{"formula": "SrMgCoN2", "sg": "C2/m", "xc": "Boltzmann equation in r2SCAN", "share of the lattice thermal conductivity that is tunnelling between modes in r2SCAN at 300 K [%]": 1.53, "mean width of the phonons, as a share of their frequency, in r2SCAN at 300 K [%]": 1.6}
{"formula": "RaNb8O14", "sg": "Pbam, no. 55", "xc": "Boltzmann equation in r2SCAN", "share of the lattice thermal conductivity that is tunnelling between modes in r2SCAN at 300 K [%]": 7.30, "ratio of the best direction's lattice thermal conductivity to the worst's at 300 K by the Boltzmann equation in r2SCAN": 1.40, "lattice thermal conductivity in its worst direction at 300 K by the Boltzmann equation in r2SCAN [W/(m K)]": 5.23, "mean width of the phonons, as a share of their frequency, in r2SCAN at 300 K [%]": 1.3, "mean lattice thermal conductivity at 300 K by the Boltzmann equation in r2SCAN [W/(m K)]": 6.10}
{"formula": "orthorhombic MgGeN2", "sg": "Pna21", "xc": "Boltzmann equation in r2SCAN", "share of the lattice thermal conductivity that is tunnelling between modes in r2SCAN at 300 K [%]": 0.40, "ratio of the best direction's lattice thermal conductivity to the worst's at 300 K by the Boltzmann equation in r2SCAN": 1.08, "lattice thermal conductivity in its worst direction at 300 K by the Boltzmann equation in r2SCAN [W/(m K)]": 62.58, "mean width of the phonons, as a share of their frequency, in r2SCAN at 300 K [%]": 0.4, "mean lattice thermal conductivity at 300 K by the Boltzmann equation in r2SCAN [W/(m K)]": 65.40}
{"formula": "HfSnO4", "sg": "Cmmm, no. 65", "xc": "Boltzmann equation in r2SCAN", "share of the lattice thermal conductivity that is tunnelling between modes in r2SCAN at 300 K [%]": 1.01, "ratio of the best direction's lattice thermal conductivity to the worst's at 300 K by the Boltzmann equation in r2SCAN": 1.84, "lattice thermal conductivity in its worst direction at 300 K by the Boltzmann equation in r2SCAN [W/(m K)]": 25.41, "mean width of the phonons, as a share of their frequency, in r2SCAN at 300 K [%]": 1.0, "mean lattice thermal conductivity at 300 K by the Boltzmann equation in r2SCAN [W/(m K)]": 33.10}
{"formula": "Ag3Ga3SiS8", "sg": "P-4, no. 81", "xc": "Boltzmann equation in r2SCAN", "share of the lattice thermal conductivity that is tunnelling between modes in r2SCAN at 300 K [%]": 12.94, "ratio of the best direction's lattice thermal conductivity to the worst's at 300 K by the Boltzmann equation in r2SCAN": 1.12, "lattice thermal conductivity in its worst direction at 300 K by the Boltzmann equation in r2SCAN [W/(m K)]": 1.00, "mean width of the phonons, as a share of their frequency, in r2SCAN at 300 K [%]": 3.2, "mean lattice thermal conductivity at 300 K by the Boltzmann equation in r2SCAN [W/(m K)]": 1.09}
{"formula": "ordered CuInSe0.5S1.5", "sg": "C2, no. 5", "xc": "Boltzmann equation in r2SCAN", "share of the lattice thermal conductivity that is tunnelling between modes in r2SCAN at 300 K [%]": 1.56, "ratio of the best direction's lattice thermal conductivity to the worst's at 300 K by the Boltzmann equation in r2SCAN": 1.20, "lattice thermal conductivity in its worst direction at 300 K by the Boltzmann equation in r2SCAN [W/(m K)]": 6.27, "mean width of the phonons, as a share of their frequency, in r2SCAN at 300 K [%]": 2.8, "mean lattice thermal conductivity at 300 K by the Boltzmann equation in r2SCAN [W/(m K)]": 6.85}
{"formula": "Ag2Ga2SeS3", "sg": "C2", "xc": "Boltzmann equation in r2SCAN", "share of the lattice thermal conductivity that is tunnelling between modes in r2SCAN at 300 K [%]": 14.7, "ratio of the best direction's lattice thermal conductivity to the worst's at 300 K by the Boltzmann equation in r2SCAN": 1.24, "lattice thermal conductivity in its worst direction at 300 K by the Boltzmann equation in r2SCAN [W/(m K)]": 0.70, "mean width of the phonons, as a share of their frequency, in r2SCAN at 300 K [%]": 3.9, "mean lattice thermal conductivity at 300 K by the Boltzmann equation in r2SCAN [W/(m K)]": 0.79}
{"formula": "MnScO3", "sg": "P21/c, no. 14", "xc": "Boltzmann equation in r2SCAN", "share of the lattice thermal conductivity that is tunnelling between modes in r2SCAN at 300 K [%]": 26.87, "mean width of the phonons, as a share of their frequency, in r2SCAN at 300 K [%]": 3.5}
{"formula": "MgGeO3", "sg": "P21/c, no. 14", "xc": "Boltzmann equation in r2SCAN", "share of the lattice thermal conductivity that is tunnelling between modes in r2SCAN at 300 K [%]": 7.50, "ratio of the best direction's lattice thermal conductivity to the worst's at 300 K by the Boltzmann equation in r2SCAN": 1.50, "lattice thermal conductivity in its worst direction at 300 K by the Boltzmann equation in r2SCAN [W/(m K)]": 7.01, "mean width of the phonons, as a share of their frequency, in r2SCAN at 300 K [%]": 1.3, "mean lattice thermal conductivity at 300 K by the Boltzmann equation in r2SCAN [W/(m K)]": 8.29}
{"formula": "orthorhombic BeSiN2", "sg": "Pna21, no. 33", "xc": "Boltzmann equation in r2SCAN", "share of the lattice thermal conductivity that is tunnelling between modes in r2SCAN at 300 K [%]": 0.16, "ratio of the best direction's lattice thermal conductivity to the worst's at 300 K by the Boltzmann equation in r2SCAN": 1.04, "lattice thermal conductivity in its worst direction at 300 K by the Boltzmann equation in r2SCAN [W/(m K)]": 140.83, "mean width of the phonons, as a share of their frequency, in r2SCAN at 300 K [%]": 0.2, "mean lattice thermal conductivity at 300 K by the Boltzmann equation in r2SCAN [W/(m K)]": 144.46}
{"formula": "Cs2PdC2", "sg": "P-3m1, no. 164", "xc": "Boltzmann equation in r2SCAN", "share of the lattice thermal conductivity that is tunnelling between modes in r2SCAN at 300 K [%]": 3.44, "ratio of the best direction's lattice thermal conductivity to the worst's at 300 K by the Boltzmann equation in r2SCAN": 10.22, "mean width of the phonons, as a share of their frequency, in r2SCAN at 300 K [%]": 3.7, "mean lattice thermal conductivity at 300 K by the Boltzmann equation in r2SCAN [W/(m K)]": 4.67}
{"formula": "Sc2Ti2O7", "sg": "C2/m, no. 12", "xc": "Boltzmann equation in r2SCAN", "share of the lattice thermal conductivity that is tunnelling between modes in r2SCAN at 300 K [%]": 8.29, "ratio of the best direction's lattice thermal conductivity to the worst's at 300 K by the Boltzmann equation in r2SCAN": 1.20, "lattice thermal conductivity in its worst direction at 300 K by the Boltzmann equation in r2SCAN [W/(m K)]": 6.34, "mean width of the phonons, as a share of their frequency, in r2SCAN at 300 K [%]": 2.9, "mean lattice thermal conductivity at 300 K by the Boltzmann equation in r2SCAN [W/(m K)]": 6.77}
{"formula": "orthorhombic perovskite PrGaO3", "xc": "Boltzmann equation in r2SCAN", "share of the lattice thermal conductivity that is tunnelling between modes in r2SCAN at 300 K [%]": 9.46, "ratio of the best direction's lattice thermal conductivity to the worst's at 300 K by the Boltzmann equation in r2SCAN": 1.29, "lattice thermal conductivity in its worst direction at 300 K by the Boltzmann equation in r2SCAN [W/(m K)]": 5.08, "mean width of the phonons, as a share of their frequency, in r2SCAN at 300 K [%]": 2.7, "mean lattice thermal conductivity at 300 K by the Boltzmann equation in r2SCAN [W/(m K)]": 5.81}
{"formula": "Mg6TiO8", "sg": "Fm-3m", "xc": "Boltzmann equation in r2SCAN", "share of the lattice thermal conductivity that is tunnelling between modes in r2SCAN at 300 K [%]": 5.79, "ratio of the best direction's lattice thermal conductivity to the worst's at 300 K by the Boltzmann equation in r2SCAN": 1.00, "lattice thermal conductivity in its worst direction at 300 K by the Boltzmann equation in r2SCAN [W/(m K)]": 12.59, "mean width of the phonons, as a share of their frequency, in r2SCAN at 300 K [%]": 1.4, "mean lattice thermal conductivity at 300 K by the Boltzmann equation in r2SCAN [W/(m K)]": 12.59}
{"formula": "Cu2InAlS4", "sg": "I-42m", "xc": "Boltzmann equation in r2SCAN", "share of the lattice thermal conductivity that is tunnelling between modes in r2SCAN at 300 K [%]": 1.69, "ratio of the best direction's lattice thermal conductivity to the worst's at 300 K by the Boltzmann equation in r2SCAN": 1.19, "lattice thermal conductivity in its worst direction at 300 K by the Boltzmann equation in r2SCAN [W/(m K)]": 6.03, "mean width of the phonons, as a share of their frequency, in r2SCAN at 300 K [%]": 2.9, "mean lattice thermal conductivity at 300 K by the Boltzmann equation in r2SCAN [W/(m K)]": 6.77}
{"formula": "CaBeO2", "sg": "P3121, no. 152", "xc": "Boltzmann equation in r2SCAN", "share of the lattice thermal conductivity that is tunnelling between modes in r2SCAN at 300 K [%]": 5.10, "ratio of the best direction's lattice thermal conductivity to the worst's at 300 K by the Boltzmann equation in r2SCAN": 1.21, "lattice thermal conductivity in its worst direction at 300 K by the Boltzmann equation in r2SCAN [W/(m K)]": 8.72, "mean width of the phonons, as a share of their frequency, in r2SCAN at 300 K [%]": 1.7, "mean lattice thermal conductivity at 300 K by the Boltzmann equation in r2SCAN [W/(m K)]": 9.32}